DFT results

According to r²SCAN+U+rVV10, TlSrCrCl6 (space group P-31c) has a formation energy of -1.79 eV/atom.
According to DFT-r2SCAN, LaY2HfN4 (space group P2/m) has a NN Hf–N separation of 2.29 angstrom, a NN Y–N separation of 2.39 angstrom and a NN La–N separation of 2.51 angstrom.
According to DFT-r2SCAN, Ti2PdAl8 (space group P4/mmm) has a position of the reflectivity dip of 390 nm and a reflectance R(λ_dip) of 49 %.
At the DFT-r2SCAN level, LuInO3 (space group Pnma) shows a hole effective mass along a of 0.90 m₀, a hole effective mass along [001] of 2.4 m₀ and an effective hole mass parallel to b of 2.6 m₀.
At the DFT-HSE06 level, K3HoOs2O9 (space group P-3m1) (remark: 4f levels left out) shows a calculated bandgap of 0.00 eV.
According to DFT-r2SCAN, CaZn5Al7 (space group Imm2) has a formation energy of -0.08 eV/atom.
According to DFT-HSE06, Cs3Na2Cl5 (space group Immm) has a calculated minimum direct band gap of 6.24 eV and a calculated band gap including spin-orbit coupling of 6.20 eV.
According to DFT-r2SCAN, CaScCu2Si2 (space group P-3m1) has a bulk modulus B of 84 GPa.
At the DFT-r2SCAN level, SrAg8Zn4 (space group I4/mmm) shows an Im ε_inter at ħω = 3 eV of 3.5 and an Im ε_inter at ħω = 5 eV of 4.4.
According to r²SCAN+rVV10 shifted to the HSE06 gap, Cs2HfI2Br4 (space group I4/mmm) has a refractive index n (λ → ∞) of 1.95, an ε∞ of 3.79, an index of refraction n for 589 nm light of 2.02, a birefringence Δn at long wavelengths of 0.056, a birefringence at 589 nm of 0.076 and a reciprocal dispersive power of 17.
According to DFT-r2SCAN, NiSi64 (space group R-3m) has a first-order pressure coefficient of the electronic gap of -15.6 meV/GPa, a calculated band gap volume deformation potential of 1.52 eV and a modulus of hydrostatic compression of 97.6 GPa.
At the DFT-r2SCAN level, Fe2Co5 (space group P-1) shows a DOS at the Fermi level of 0.77 per eV per atom.
According to r²SCAN+rVV10, Y3BiS6 (space group R-3) has an electron density-of-states effective mass of 0.98 m₀, a 300 K effective density of conduction-band states NC of 2.4e+19 per cm³, an energy of the next conduction band above the lowest one of 0.02 eV, a mh* of 1.0 m₀, a density of states effective mass of holes of 2.0 m₀ and a hole effective density of states (Nv) at 300 K of 7e+19 per cm³.
At the r²SCAN+U level, Mn(PO4)F (space group P21/c) shows a me* of 3.20 m₀.
According to DFT-r2SCAN, FeNi (space group Fd-3m) has a 3d-projected local density of states at the Fermi level per eV per iron atom of 0.75 and a 3d-projected local density of states at the Fermi level per eV per nickel atom of 0.68.
According to r²SCAN+rVV10, C10H18N2NiO8 (space group P21/c) has an E_hull of 180 meV/atom, a cohesive energy per atom of 4.53 eV/atom and a ρ of 1.69 g/cm³.